With hybrid DFT (HSE06), we obtain for InCdLiSe3 (space group No. 1) a lattice constant a of 14.11 Å, a unit cell dimension b of 4.237 Å, a unit-cell parameter c of 6.027 Å, a density of 4.799 g/cm^3, a nearest-neighbor distance averaged over all atoms of 2.562 Å and an average distance from Cd to its 4 nearest neighbors of 2.660 Å. Calculations on Mg6GeO8 (space group No. 225) with DFT (r2SCAN) yield a lattice constant a of 8.371 Å, a density of 3.923 g/cm^3, a nearest-neighbor distance averaged over all atoms of 2.007 Å, a min. O–1NN distance of 1.909 Å and a maximum first-shell bond length around oxygen of 2.101 Å.